Computed values

According to HSE06 hybrid DFT, an O vacancy with 2 neighboring O replaced by 2 N, near the a-HfO₂/a-InGa₃Zn₂O₈ interface (a-InGa₃Zn₂O₈ side of interface 1, d = 0.7 Å) (remark: one site in one model; one charge is only metastable; the defect moves or rebonds away from this site; includes a wider rearrangement of the stack; this method missed its lab check) has an E(0/-1) − E_V, with E_V of amorphous InGa₃Zn₂O₈ of 6.16 eV and an E(0/-2) − E_V, with E_V of amorphous InGa₃Zn₂O₈ of 4.49 eV. At the HSE06 hybrid DFT level, interstitial H atom in the vicinity of the a-Al₂O₃/a-InGa₃Zn₂O₈ interface (on the a-Al₂O₃ side, 4.1 Å from interface 2, bonds: 1 O at charge +1, 2 Al at charge -1) (remark: one site in one model; one charge is only metastable; its depth differs with its charge; this method missed its lab check) shows an E(+1/-1) − E_V, with E_V of amorphous InGa₃Zn₂O₈ of 3.65 eV, an E_CBM(a-InGa₃Zn₂O₈) − ε(+1/-1) of -0.78 eV, an E(+1/-1) − E_V, with E_V of amorphous Al₂O₃ of 3.34 eV and an E_CBM(a-Al₂O₃) − ε(+1/-1) of 2.10 eV.